Relaxed structures from a DFT study of Al(CH3CH(CH2)CH3) adsorbed on Al-terminated Ni2Al3(10-11)

They can include metastable forms and reference structures, such as a clean host or a free molecule. Learned potentials proposed many of the starting structures, and made any amorphous part.

A slab (Al61C4H9Ni30), relaxed in rev-vdW-DF2 with the first 50 atoms held:
104
Lattice="11.7163 0 0 -5.5533 10.3166 0 0 0 27.5" pbc="T T F"
Al 5.361 1.13 6
Al 1.908 3.193 6
Al -1.546 5.256 6
Al 6.716 7.32 6
Al 3.262 9.383 6
Al 2.685 0.572 6.108
Al 8.154 1.882 6.054
Al -0.769 2.635 6.108
Al 4.7 3.946 6.054
Al 7.493 4.698 6.108
Al 1.246 6.009 6.054
Al 4.039 6.762 6.108
Al -2.208 8.072 6.054
Al 0.585 8.825 6.108
Al 6.055 10.136 6.054
Ni 9.837 0.777 7.418
Ni 6.383 2.841 7.418
Ni 2.929 4.904 7.418
Ni -0.524 6.967 7.418
Ni -3.978 9.031 7.418
Ni 7.162 0.221 7.528
Ni 3.708 2.284 7.528
Ni 0.254 4.348 7.528
Ni -3.2 6.411 7.528
Ni 5.063 8.474 7.528
Al 2.598 0.427 8.839
Al -0.856 2.49 8.839
Al 7.407 4.553 8.839
Al 3.953 6.617 8.839
Al 0.499 8.68 8.839
Al 5.391 1.179 8.892
Al 8.184 1.932 8.946
Al 1.937 3.243 8.892
Al 4.73 3.995 8.946
Al -1.517 5.306 8.892
Al 1.276 6.059 8.946
Al 6.746 7.369 8.892
Al -2.178 8.122 8.946
Al 3.292 9.433 8.892
Al 6.085 10.185 8.946
Ni 7.074 0.074 10.257
Ni 3.62 2.138 10.257
Ni 0.166 4.201 10.257
Ni -3.287 6.264 10.257
Ni 4.975 8.328 10.257
Ni 0.945 1.582 10.366
Ni 9.207 3.645 10.366
Ni 5.753 5.708 10.366
Ni 2.299 7.771 10.366
Ni -1.155 9.835 10.366
Al 8.112 1.791 11.635
Al 4.645 3.862 11.636
Al 1.199 5.92 11.636
Al -2.268 7.992 11.635
Al 2.612 0.448 11.704
Al -0.843 2.513 11.704
Al 7.415 4.569 11.702
Al 0.508 8.694 11.701
Al 5.996 10.036 11.672
Al 5.418 1.22 11.761
Al 1.958 3.277 11.767
Al -1.494 5.349 11.76
Al 3.987 6.675 11.769
Al 6.766 7.397 11.812
Al 3.306 9.464 11.81
Ni 9.896 0.873 13.219
Ni 0.837 1.401 13.204
Ni 9.089 3.476 13.179
Ni 5.633 5.517 13.166
Ni 2.187 7.575 13.164
Ni -3.922 9.128 13.22
Ni -1.247 9.65 13.178
Ni 6.444 2.907 13.257
Ni 2.965 4.963 13.259
Ni -0.495 7.051 13.257
Al 8.027 1.604 14.417
Al 4.553 3.668 14.417
Al 1.073 5.749 14.417
Al -2.392 7.829 14.416
Al 2.731 0.612 14.465
Al 5.372 1.096 14.456
Al -0.756 2.693 14.466
Al 1.89 3.166 14.472
Al 7.502 4.762 14.458
Al -1.58 5.249 14.456
Al 0.637 8.862 14.458
Al 5.946 9.955 14.514
Al 3.981 6.665 14.625
Al 6.685 7.304 14.566
Al 3.262 9.347 14.56
Al 4.965 8.315 16.348
H 10.579 0.892 17.186
H -4.395 9.998 17.21
C 10.581 0.839 18.292
C 5.116 8.615 18.322
C -4.458 9.985 18.316
H 9.53 0.812 18.621
H 1.593 0.578 18.687
H -0.68 1.768 18.669
H 5.658 7.746 18.736
H 4.091 8.565 18.729
H -3.889 9.111 18.667
C 5.797 9.921 18.765
H 5.795 9.939 19.874

A slab (Al61C4H9Ni30), relaxed in rev-vdW-DF2 with the first 50 atoms held:
104
Lattice="11.7163 0 0 -5.5533 10.3166 0 0 0 27.5" pbc="T T F"
Al 5.361 1.13 6
Al 1.908 3.193 6
Al -1.546 5.256 6
Al 6.716 7.32 6
Al 3.262 9.383 6
Al 2.685 0.572 6.108
Al 8.154 1.882 6.054
Al -0.769 2.635 6.108
Al 4.7 3.946 6.054
Al 7.493 4.698 6.108
Al 1.246 6.009 6.054
Al 4.039 6.762 6.108
Al -2.208 8.072 6.054
Al 0.585 8.825 6.108
Al 6.055 10.136 6.054
Ni 9.837 0.777 7.418
Ni 6.383 2.841 7.418
Ni 2.929 4.904 7.418
Ni -0.524 6.967 7.418
Ni -3.978 9.031 7.418
Ni 7.162 0.221 7.528
Ni 3.708 2.284 7.528
Ni 0.254 4.348 7.528
Ni -3.2 6.411 7.528
Ni 5.063 8.474 7.528
Al 2.598 0.427 8.839
Al -0.856 2.49 8.839
Al 7.407 4.553 8.839
Al 3.953 6.617 8.839
Al 0.499 8.68 8.839
Al 5.391 1.179 8.892
Al 8.184 1.932 8.946
Al 1.937 3.243 8.892
Al 4.73 3.995 8.946
Al -1.517 5.306 8.892
Al 1.276 6.059 8.946
Al 6.746 7.369 8.892
Al -2.178 8.122 8.946
Al 3.292 9.433 8.892
Al 6.085 10.185 8.946
Ni 7.074 0.074 10.257
Ni 3.62 2.138 10.257
Ni 0.166 4.201 10.257
Ni -3.287 6.264 10.257
Ni 4.975 8.328 10.257
Ni 0.945 1.582 10.366
Ni 9.207 3.645 10.366
Ni 5.753 5.708 10.366
Ni 2.299 7.771 10.366
Ni -1.155 9.835 10.366
Al 8.1 1.795 11.636
Al 4.649 3.857 11.636
Al 1.181 5.932 11.637
Al 6.018 10.041 11.637
Al 2.61 0.446 11.708
Al -0.846 2.502 11.698
Al 7.435 4.6 11.745
Al 3.959 6.632 11.698
Al -2.271 7.966 11.699
Al 0.511 8.7 11.707
Al 5.412 1.214 11.769
Al 1.958 3.288 11.759
Al -1.498 5.334 11.812
Al 6.761 7.399 11.814
Al 3.322 9.473 11.759
Ni 0.829 1.413 13.181
Ni 9.094 3.45 13.153
Ni 5.636 5.516 13.154
Ni -0.481 7.069 13.232
Ni 2.206 7.59 13.181
Ni -3.909 9.117 13.233
Ni -1.258 9.662 13.199
Ni 9.901 0.845 13.257
Ni 6.423 2.908 13.266
Ni 2.959 4.992 13.256
Al 8.012 1.614 14.417
Al 4.532 3.694 14.417
Al 1.061 5.768 14.416
Al 5.931 9.859 14.417
Al 2.701 0.629 14.475
Al 5.348 1.109 14.475
Al -0.756 2.71 14.451
Al 1.88 3.187 14.454
Al 7.471 4.661 14.543
Al 4.098 6.808 14.451
Al 0.629 8.867 14.474
Al 3.27 9.355 14.454
Al -1.576 5.253 14.561
Al 6.726 7.292 14.567
Al -2.271 7.966 14.635
Al -3.274 6.285 16.358
H 8.35 3.427 17.301
H 6.081 4.686 17.339
C 8.344 6.062 18.346
C 8.376 3.518 18.403
C 6.173 4.74 18.44
H 9.434 3.533 18.706
H -2.335 6.101 18.724
H 7.835 6.956 18.746
H 7.909 2.615 18.825
H 5.632 5.64 18.772
H 5.665 3.858 18.861
C 7.646 4.786 18.851
H 7.676 4.808 19.959

A slab (Al61C4H9Ni30), relaxed in rev-vdW-DF2 with the first 50 atoms held:
104
Lattice="11.7163 0 0 -5.5533 10.3166 0 0 0 27.5" pbc="T T F"
Al 5.361 1.13 6
Al 1.908 3.193 6
Al -1.546 5.256 6
Al 6.716 7.32 6
Al 3.262 9.383 6
Al 2.685 0.572 6.107
Al 8.154 1.882 6.054
Al -0.769 2.635 6.107
Al 4.7 3.946 6.054
Al 7.493 4.698 6.107
Al 1.246 6.009 6.054
Al 4.039 6.762 6.107
Al -2.208 8.072 6.054
Al 0.585 8.825 6.107
Al 6.055 10.136 6.054
Ni 9.837 0.777 7.418
Ni 6.383 2.841 7.418
Ni 2.929 4.904 7.418
Ni -0.524 6.967 7.418
Ni -3.978 9.031 7.418
Ni 7.162 0.221 7.528
Ni 3.708 2.284 7.528
Ni 0.254 4.348 7.528
Ni -3.2 6.411 7.528
Ni 5.063 8.474 7.528
Al 2.598 0.427 8.839
Al -0.856 2.49 8.839
Al 7.407 4.553 8.839
Al 3.953 6.617 8.839
Al 0.499 8.68 8.839
Al 5.391 1.179 8.892
Al 8.184 1.932 8.946
Al 1.937 3.243 8.892
Al 4.73 3.995 8.946
Al -1.517 5.306 8.892
Al 1.276 6.059 8.946
Al 6.746 7.369 8.892
Al -2.178 8.122 8.946
Al 3.292 9.433 8.892
Al 6.085 10.185 8.946
Ni 7.074 0.074 10.257
Ni 3.62 2.138 10.257
Ni 0.166 4.201 10.257
Ni -3.287 6.264 10.257
Ni 4.975 8.328 10.257
Ni 0.945 1.582 10.366
Ni 9.207 3.645 10.366
Ni 5.753 5.708 10.366
Ni 2.299 7.771 10.366
Ni -1.155 9.835 10.366
Al 8.094 1.802 11.636
Al 1.206 5.918 11.634
Al -2.263 7.987 11.636
Al 6.006 10.048 11.637
Al -0.847 2.504 11.701
Al 4.638 3.845 11.682
Al 7.42 4.575 11.705
Al 3.965 6.639 11.705
Al 0.507 8.694 11.699
Al 2.633 0.485 11.767
Al 5.413 1.209 11.803
Al 1.952 3.273 11.815
Al -1.488 5.346 11.76
Al 6.766 7.404 11.766
Al 3.313 9.476 11.762
Ni 0.834 1.387 13.165
Ni 6.435 2.94 13.222
Ni 9.113 3.46 13.181
Ni 2.99 4.997 13.222
Ni 5.648 5.531 13.2
Ni 2.182 7.601 13.18
Ni -1.273 9.642 13.161
Ni 9.866 0.863 13.258
Ni -0.464 7.035 13.257
Ni -3.942 9.092 13.26
Al 7.964 1.635 14.416
Al 1.116 5.728 14.413
Al -2.352 7.801 14.419
Al 5.883 9.878 14.417
Al 5.318 1.125 14.54
Al -0.715 2.677 14.456
Al 7.535 4.736 14.47
Al -1.541 5.227 14.455
Al 4.055 6.818 14.47
Al 6.701 7.293 14.471
Al 0.598 8.896 14.452
Al 3.231 9.374 14.459
Al 2.632 0.482 14.617
Al 1.912 3.159 14.576
Al 4.604 3.793 14.552
Al 3.622 2.13 16.355
H 6.376 2.901 17.266
H 5.77 0.419 17.674
C 3.801 2.34 18.339
C 6.233 3.087 18.347
H 5.909 4.134 18.464
H 3.453 3.362 18.572
C 5.667 0.665 18.747
H 3.077 1.651 18.806
H 7.213 2.975 18.837
C 5.205 2.112 18.926
H 6.646 0.495 19.222
H -0.607 10.273 19.184
H 5.145 2.308 20.016

A slab (Al61C4H9Ni30), relaxed in rev-vdW-DF2 with the first 50 atoms held:
104
Lattice="11.7163 0 0 -5.5533 10.3166 0 0 0 27.5" pbc="T T F"
Al 5.361 1.13 6
Al 1.908 3.193 6
Al -1.546 5.256 6
Al 6.716 7.32 6
Al 3.262 9.383 6
Al 2.685 0.572 6.108
Al 8.154 1.882 6.054
Al -0.769 2.635 6.108
Al 4.7 3.946 6.054
Al 7.493 4.698 6.108
Al 1.246 6.009 6.054
Al 4.039 6.762 6.108
Al -2.208 8.072 6.054
Al 0.585 8.825 6.108
Al 6.055 10.136 6.054
Ni 9.837 0.777 7.418
Ni 6.383 2.841 7.418
Ni 2.929 4.904 7.418
Ni -0.524 6.967 7.418
Ni -3.978 9.031 7.418
Ni 7.162 0.221 7.528
Ni 3.708 2.284 7.528
Ni 0.254 4.348 7.528
Ni -3.2 6.411 7.528
Ni 5.063 8.474 7.528
Al 2.598 0.427 8.839
Al -0.856 2.49 8.839
Al 7.407 4.553 8.839
Al 3.953 6.617 8.839
Al 0.499 8.68 8.839
Al 5.391 1.179 8.892
Al 8.184 1.932 8.946
Al 1.937 3.243 8.892
Al 4.73 3.995 8.946
Al -1.517 5.306 8.892
Al 1.276 6.059 8.946
Al 6.746 7.369 8.892
Al -2.178 8.122 8.946
Al 3.292 9.433 8.892
Al 6.085 10.185 8.946
Ni 7.074 0.074 10.257
Ni 3.62 2.138 10.257
Ni 0.166 4.201 10.257
Ni -3.287 6.264 10.257
Ni 4.975 8.328 10.257
Ni 0.945 1.582 10.366
Ni 9.207 3.645 10.366
Ni 5.753 5.708 10.366
Ni 2.299 7.771 10.366
Ni -1.155 9.835 10.366
Al 4.664 3.851 11.637
Al 1.193 5.921 11.636
Al -2.259 7.983 11.636
Al 5.989 10.059 11.637
Al 2.604 0.442 11.698
Al 8.09 1.776 11.699
Al -0.844 2.51 11.708
Al 7.419 4.573 11.708
Al 3.963 6.629 11.697
Al 0.527 8.726 11.744
Al 5.407 1.209 11.814
Al 1.967 3.283 11.759
Al -1.496 5.341 11.769
Al 6.766 7.415 11.759
Al 3.311 9.461 11.812
Ni 9.881 0.879 13.233
Ni 0.851 1.4 13.181
Ni 6.453 2.926 13.234
Ni 9.104 3.472 13.199
Ni 5.638 5.54 13.181
Ni 2.186 7.577 13.153
Ni -1.272 9.643 13.153
Ni 2.993 4.972 13.257
Ni -0.484 7.035 13.266
Ni -3.949 9.119 13.256
Al 4.576 3.67 14.417
Al 1.105 5.742 14.417
Al -2.377 7.82 14.416
Al 5.87 9.895 14.416
Al 2.744 0.618 14.451
Al -0.726 2.677 14.475
Al 1.915 3.166 14.454
Al 7.51 4.756 14.475
Al -1.559 5.235 14.475
Al 4.052 6.837 14.45
Al 6.688 7.314 14.454
Al 0.564 8.79 14.54
Al 5.371 1.103 14.567
Al 8.092 1.778 14.638
Al 3.232 9.38 14.561
Al 7.087 0.096 16.358
H 1.426 7.547 17.275
H -0.839 8.811 17.306
C 1.418 10.174 18.343
C 1.445 7.629 18.378
C -0.757 8.854 18.408
H 6.46 0.749 18.747
H 2.501 7.639 18.689
H -1.299 9.751 18.745
H 2.452 10.208 18.731
H 0.973 6.723 18.789
H -1.268 7.968 18.816
C 0.714 8.895 18.831
H 0.735 8.906 19.94
